Computed values

We ran HISS on a C dangling bond (backed by three Si, a C adatom over a second-layer C) with added Cl near the interface of SiO2 on the polar faces of 4H-SiC (0.4 Å deep in amorphous SiO2 measured from interface 1, SiO2 on the (0001) Si face of 4H-SiC) (remark: one site in one model; the site was built around H, so may be tight; a lower structure may be missing; not checked against measurements) and found that its energy required to remove the Cl atom to a free neutral atom at fixed defect charge 0 is 2.85 eV, its Cl binding energy E_b (free-atom reference, positive if bound, E_F at 4H-SiC midgap) is 1.85 eV and its binding energy with respect to free atomic chlorine for a Fermi level at the 4H-SiC conduction-band edge (positive means favourable) is 2.85 eV. We ran DFT (r2SCAN) on a Si dangling bond (backed by two O and one Si) with added Cl near the interface of SiO2 on Si(001) (model 2) (0.9 angstroms inside the SiO2 (amorphous) from interface 1) (remark: one site in one model; a nearby site is lower; a lower state of another sort isn't counted; the site was built around H, so may be tight; a lower structure may be missing; not checked against measurements) and found that its energy required to remove the Cl atom to a free neutral atom at fixed defect charge 0 is 4.44 eV.